First-principles data

Compound & Space group & Case & Method & Cleaving energy [J m⁻²] \\
\hline
Fe2PCl & P4mm & sheet, 3 layers & rev-vdW-DF2 & 0.45 \\
tantalum tungsten selenide (TaWSe₄) & Cm & nanosheet, 2-layer & PBE+D3(BJ) & 0.64 \\
zirconium telluride (ZrTe₂) & P3̄m1 & nanosheet, 3-layer & PBE+D3(BJ) & 0.62 \\
zinc bismuth selenide (ZnBi₂Se₄) & R3̄m & nanosheet, 2-layer & PET-MAD-S 1.6+D3(BJ) (machine-learned potential) & 0.38 \\
ordered W₀.₅Mo₀.₅Se₁.₅Te₀.₅ & Pmc2₁ & nanosheet, 2-layer & optB88-vdW & 0.42 \\
bismuth vanadium carbide (BiVC₂) & P6₃mc & nanosheet, 2-layer & PBE+D3(BJ) & 0.61 \\
Sn₃S₂Se₄ & Cm & nanosheet, 2-layer & PBE+D3(BJ) & 0.36 \\
WMoS2Se2 & Pm & sheet, 2 layers & r2SCAN+rVV10 & 0.41 \\